When Ti3Pd5 (P4/mmm) is calculated with r²SCAN+rVV10, the near-Fermi-level density of states (DOS, window half-width ≈ 0.4 eV) is 0.699 states/eV per atom.
We ran SevenNet-l3i5 (machine-learned potential) on CdSnS2 (P63mc) and found that its formation energy per atom is -0.44 eV per atom.
When V4GaC3 (P63/mmc) is calculated with r²SCAN, the near-Fermi-level density of states (DOS, window half-width ≈ 0.4 eV) is 0.411 states/eV per atom.
We ran GGA-PBEsol on the (10-10) surface of MgPb2S3 (P-3m1) (13.8 Å film) and found that its ionization potential (IP) is 4.71 eV.
We ran GGA-PBEsol on Hf2V3Fe (P63/mmc) and found that its average volume per atom is 15.1 Å³ per atom.
When the (110) surface of TaWMo2 (P4/mmm) (d_slab = 9.0 Å) is calculated with r²SCAN+SOC, the calculated band gap is 0.00 eV.
We ran r²SCAN on the (001) surface of Mg2Pd4Sn3 (C2/m) (d_slab = 9.1 Å) and found that its calculated band gap is 0.00 eV.
When neutral antisite Y on the Mg sublattice (next to 4 Mg and 4 Y) in Mg2YAg (F-43m) (supercell of 32 atoms) is calculated with HSE12s, the near-Fermi-level density of states (DOS, window half-width ≈ 0.4 eV) is 0.454 states/eV per atom.
We ran GGA-PBEsol on the (110) surface of InGa2Al2N5 (I4mm) (d_slab = 6.4 Å) and found that its γ_surf is 0.91 J m⁻².
When a neutral Na monovacancy (site 2 of 3) in Na5NpO6 (C2/m) (supercell of 36 atoms) is calculated with GGA-PBEsol, the mean outward relaxation of the nearest neighbours around the defect is 0.116 Å and the maximum host-atom displacement Δr_max is 0.187 Å.
We ran r²SCAN+SOC on Pd at the Pt position in SrPtAl6 (P4/mmm) (1 in every 4 substituted) and found that its substitution energy E_sub is 0.91 eV.
We ran vdW-DF2 on Re at the Ta position in β-lithium orthotantalate (C2/c) (1 in every 4 substituted) (remark: doubtful: it includes the strain energy of another functional's geometry) and found that its substitution energy E_sub is 5.98 eV.
When MgSc4C2S (P-6m2) is calculated with PET-OMat-S (machine-learned potential), the lowest q = 0 optical phonon frequency ν_opt (minus sign if imaginary) is 77.04 cm^-1.
When TiNbMo4Ru2 (R-3m) is calculated with HSE, the calculated band gap is 0.00 eV.
When Si at the P position in LaCrP2O8 (P-3) (1 in every 6 substituted) is calculated with r²SCAN, the lattice parameter a is 4.896 Å, the c is 6.885 Å, the mean dopant-site bond length (CN = 4) is 1.615 Å and the volume change per atom is 0.118 %.
We ran r²SCAN on a (11-20)-oriented film of SrCu (around 8 angstroms thick, outermost copper swapped out for gold) and found that its vacuum work function is 2.96 eV.
We ran r²SCAN on Au at the Ti position in tausonite (strontium titanate) (x_Au = 12.5%) (remark: doubtful) and found that its net spin magnetisation per cell is 0.407 μ_B and its max. atomic spin moment ms is 0.195 μ_B.
When Sb at the As position (site 1 of 2) in Y8SiAs4S3 (R-3m) (1 in every 8 substituted) is calculated with GGA-PBEsol, the near-Fermi-level density of states (DOS, window half-width ≈ 0.4 eV) is 0.246 states/eV per atom.
We ran HSE on the (101) surface of Y8Al (I4/mmm) (d_slab = 8.7 Å) and found that its near-Fermi-level density of states (DOS, window half-width ≈ 0.2 eV) is 1.031 states/eV per atom.
We ran GGA-PBEsol on the (100) surface of SnGe2 (Imma) (8.4 Å film, hydrogen-capped) and found that its γ (relative to bulk and molecular H2) is 0.322 J m⁻².
We ran r²SCAN on K4Cu2AsSb (Amm2) and found that its arithmetic mean of the Voigt and Reuss shear moduli is 9.93 GPa, its VRH-averaged elastic modulus E is 25.86 GPa, its Voigt-Reuss-Hill Poisson ratio ν_VRH is 0.302, its vL (polycrystal) is 3.255 km s⁻¹, its polycrystalline transverse sound velocity is 1.732 km s⁻¹ and its Debye temperature (elastic) is 185.2 K.
When the (001) surface of ZrMnGe (I4/mmm) (13.5 Å film) is calculated with r²SCAN, the vacuum work function is 3.22 eV.
When Al2Sn4O11 (P-1) is calculated with HSEsol, the calculated band gap is 3.28 eV.
When Zr2TaRh (P4/mmm) is calculated with DFT-LDA, the near-Fermi-level density of states (DOS, window half-width ≈ 0.2 eV) is 0.903 states/eV per atom and the Fermi-surface average of vF is 3.605 10⁵ m/s.
When Bi6S11I (C2/m) (near configuration) is calculated with MS-PBEl (remark: doubtful: it includes the strain energy of another functional's geometry), the pair interaction energy E_int (negative values indicate attraction) is -1.980 eV.
We ran GGA-PBEsol on Fe5GaSn2 (Cmmm) (remark: doubtful: the cell and its end members may not have kept one structure) and found that its mixing energy relative to Fe5Ga3 and Fe5Sn3 in the Cmmm structure is 10.24 meV per atom.
We ran PBEsol+D3 on a neutral In-on-P antisite (next to 1 Al, 2 Ga and 1 In) in In2GaAlP4 (Pc) (32-atom cell) (remark: doubtful: the moment doesn't fit the electron count, so bands are partly filled on this k-mesh) and found that its net spin magnetisation per cell is 0.703 μ_B and its max. atomic spin moment ms is 0.061 μ_B.
When the (100) surface of IrPd3 (I4/mmm) (5.8 Å film) is calculated with r²SCAN, the γ_surf is 2.03 J m⁻².
We ran M11 on In2AlPAs2 (P1) and found that its calculated width of the largest electronic gap close to EF is 5.514 eV and its calculated E_gap (HOMO-LUMO) is 5.514 eV.
We ran GGA-PBEsol on the (010) surface of BiSb3Te6 (P21/m) (8.5 Å film) and found that its mean NN distance is 2.856 Å, its distance between the top and bottom atomic planes of the slab is 7.731 Å and its shortest interatomic distance d_min is 2.800 Å.
We ran HSEsol on the (10-11) surface of Ta2MoN3 (P-62m) (9.7 Å film) and found that its calculated band gap is 0.00 eV.
We ran r²SCAN on the (11-20) surface of Sc2PAs (P63/mmc) (5.6 Å film) and found that its E_vac − E_CBM is 4.21 eV.